Calculated properties

r²SCAN + T-matrix and Boltzmann transport predicts that a substitutional Co impurity in Si ([defect] = 1×10²⁰ cm⁻³, q = +1, ignoring scattering from mobile carriers) (remark: this method missed its lab check on dopants that give free carriers) has a suppression of the phonon thermal conductivity at 300 K of 45 % and a 300 K thermal resistivity rise due to defects of 4.9 m K/kW.

PBE0-D3(BJ)//ωB97X-D3(BJ) gives the AlH + Cl⁺ + 2e⁻ channel in the electron ionization of gas-phase AlHCl (remark: not checked against measurements) a 0 K thermochemical limit for the reaction of 16.74 eV.

ωB97X-D3(BJ) predicts that gaseous SiH2(N(CH3)2)(NHNH2) has a permanent dipole moment of 1.37 D.

ωB97X-D3(BJ) gives the reactant complex of the gas-phase abstraction CuCl + H → Cu + HCl (S = 1/2) a scissile Cu–Cl bond distance of 2.13 Å, a MBO(Cu–Cl) for the bond broken during the reaction of 0.93, a distance between the H and Cl atoms that become bonded in the reaction of 3.61 Å and a Mayer bond index of the H-Cl bond that the reaction creates of 0.05.

RPBE predicts that V_O defect in the interface region of a-HfO2 on a-InGaZn4O7 (2.7 Å into the amorphous InGaZn4O7 from interface 1, total charge 0, reaction: the O vacancy + H2 → 2 H on its cations) (remark: one path at one site in one model; may include a change elsewhere in the stack; not checked against measurements) has a TS energy referenced to the separated reactants, neutral site and gas-phase H2 of 2.35 eV and an energy of the reaction-path end point relative to the neutral site and H2 at infinite separation of 1.51 eV.

B3LYP-D4/C-PCM with 12 explicit outer waters gives [SnCl6]²⁻(aq) (six-coordinate octahedral, total spin 0) a d_avg(Sn–Cl) of 2.488 Å, a number of hydrogen bonds donated to outer-sphere water molecules of 0.00 and a number of HOH···solute hydrogen bonds from the outer waters of 8.

HSE06 ΔSCF on r²SCAN+rVV10 geometries predicts that a C atom (in C6H16HfN2; bonded to 3 H and C; one of 2 alike) of the adsorbed product of the step O-H* + O-Hf(NEtMe)3* → (O)2Hf(NEtMe)2* + HNEtMe (earlier: Hf(NEtMe)4 binds at O-H and loses NEtMe as HNEtMe) on hydroxylated hexagonal La2O3(0001), with 10.0 OH per nm² (coverage 0.83 per nm²) (remark: its lab check passed, but had no case like this; one of several forms of this termination; the surface is metastable, as it has a lower form; the product may have lower forms; a little less sure, as it converged slowly) has a C 1s core ionization energy (relative to the vacuum level of the surface with no adsorbate, calibrated using one experimental peak) of 288.63 eV.

r²SCAN+rVV10//rev-vdW-DF2 predicts that the reaction Mo(N(CH3)2)4* → Mo(CH3NCH2)(N(CH3)2)3* + H* on Mo(110) precovered with 1.7 N(CH3)2 per nm² (1.75 nm² cell) (remark: the same calculation in rev-vdW-DF2 missed its lab check on clean surfaces' barriers) has an E_a from the adsorbed reactant of 0.42 eV, an apparent activation energy relative to the gas-phase reactant of -3.56 eV and a coverage-induced shift of the transition-state energy from its clean-surface value, both relative to the gas phase of 0.40 eV.

r²SCAN ΔSCF on r²SCAN+rVV10 geometries predicts that a Hf atom (in C4H13HfN2; bonded to H and 2 N, and to 2 O of the surface) of the adsorbed product of the step O-Hf(NMe2)3* → O-HfH(NMe2)2* + MeN=CH2 (earlier: Hf(NMe2)4 binds at O-H and loses NMe2 as HNMe2) on hydroxylated m-HfO2(-111) slab with 2.3 singly coordinated and 2.3 bridge-bonded OH groups per nm² of surface (adsorbed at an areal density of 0.76/nm²) (remark: its lab check passed, but had no case like this; the product may have lower forms; less sure for a transition metal in a compound) has a Hf 4f7/2 core-level shift with respect to the substrate line of -0.76 eV, a Hf 4f7/2 core-level shift excluding final-state screening, relative to the same line of the substrate of -0.78 eV and a final-state (screening) contribution to the Hf 4f7/2 binding energy shift from the substrate line of 0.02 eV.

HSE06 (partly with r²SCAN force constants) + T-matrix and Boltzmann transport gives Mg on B's site in zinc-blende BP (F-43m) (charge -1, no free-carrier scattering, 1e20 defects/cm³) (remark: the same calculation in r2SCAN missed its lab check on dopants that give free carriers) a κ_lat at 300 K with boundary scattering (L = 20 nm) of 26.2 W/(m·K), a κ_lat at 300 K with boundary scattering (L = 100 nm) of 55.8 W/(m·K) and a κ_lat at 300 K with boundary scattering (L = 1000 nm) of 94.5 W/(m·K).

r²SCAN+rVV10 gives the reaction NH2* + H* → NH3(g) (recombinative desorption) at two neighbouring top atoms (In-NH2 and Ga-H) on otherwise H-covered GaN(0001) (H on three top atoms in four, 1.05 nm² cell) (remark: the surface rearranged as it relaxed) a zero-point energy difference between transition state and initial state of -0.11 eV and a ZPE correction to the reaction energy, with separated products as the final state of -0.03 eV.

LC-ωPBE-D3(BJ)/SMD//B3LYP-D4 gives hydrolysis of the Si–Sn bond in the SiGeSn cluster model SiF3-SnH3 by H2O in aqueous solution (neat H₂O, associative path, 3 added explicit H₂O) (remark: this method missed its lab check; the change with temperature is unreliable) a base-10 logarithm of the per-bond Eyring rate (s⁻¹) in neat water at 80 °C of 0.9 and a base-10 logarithm of the per-bond Eyring rate (s⁻¹) in neat water at 160 °C of 1.5.

r²SCAN + transition-state theory gives an O vacancy in amorphous InGaZnO4 (168-atom sample no. 6) (remark: a learned potential made the glass; not checked against measurements) a lg(D / cm² s⁻¹) at 100 °C, Fermi level at E_C, with trapping at charge 0 of -18.6, a lg(D / cm² s⁻¹) at 200 °C, Fermi level at E_C, with trapping at charge 0 of -14.9, a lg(D / cm² s⁻¹) at 300 °C, Fermi level at E_C, with trapping at charge 0 of -12.6 and a lg(D / cm² s⁻¹) at 400 °C, Fermi level at E_C, with trapping at charge 0 of -11.1.

HISS + one-dimensional multiphonon theory with HSE06 coupling gives interstitial B in zinc-blende SiGe (F-43m) (an ordered alloy, net spin 0 μB at charge +1 and 1 μB at charge 0, in a metastable form at charge +1) (remark: one charge is never the lowest (negative U); from an extrapolated curve; such values missed their lab check badly, and real capture can be far faster) a hole trapping cross-section at 300 K, direct multiphonon mechanism, trap charge 0 before capture of 5.8e-19 cm².

transition-state theory on optB88-vdW//r²SCAN+rVV10 predicts that the reaction [C2H5S]* + Ru(tmm)(CO)3 → [C2H5S]Ru(tmm)(CO)2* + CO (Ru(tmm)(CO)3 = tricarbonyl(trimethylenemethane)ruthenium) at a full inhibitor layer of ethanethiol (bound by EtSH → C2H5S* + ½ H2; 5.0 per nm²), less one molecule per cell, on bare TiN(100) (1.78 nm² cell, gas at 10 Pa) (remark: not checked against measurements; an unconfirmed saddle; the separated products may be too high; with estimated vibrations) has a common logarithm of the net per-site reaction rate in s⁻¹ at 150 °C, competition from other reactions ignored of -8.4, a common logarithm of the net per-site reaction rate in s⁻¹ at 250 °C, competition from other reactions ignored of -7.2 and a common logarithm of the net per-site reaction rate in s⁻¹ at 350 °C, competition from other reactions ignored of -6.4.

RPBE//rev-vdW-DF2 gives the reaction C5H6* → C5H5* + H* on the Ru(10-11) surface (remark: not checked against measurements) a ΔE of reaction with adsorbates at infinite separation of -0.60 eV.